Calculated properties

At the RPBE on r²SCAN geometries level, dissolved Ru in TiSi2 (space group Cmcm) (rich limits set by the pure elements or spontaneous vacancies, ignoring other compounds) (remark: not checked against measurements) shows an equilibrium interstitial diffusion activation energy Q in the Ti-rich limit, measured from its lowest-energy site of 4.62 eV and an equilibrium interstitial diffusion activation energy Q in the Si-rich limit, measured from its lowest-energy site of 3.93 eV.
At the RPBE on r²SCAN geometries level, dissolved Au in cubic NiSi₂ (space group Fm3̄m, no. 225) (rich limits from the elemental reference phases or the onset of spontaneous vacancy formation, neglecting secondary compound phases) (remark: not checked against measurements) shows an equilibrium interstitial diffusion activation energy Q in the Ni-rich limit, measured from its lowest-energy site of 5.03 eV and an equilibrium interstitial diffusion activation energy Q in the Si-rich limit, measured from its lowest-energy site of 4.56 eV.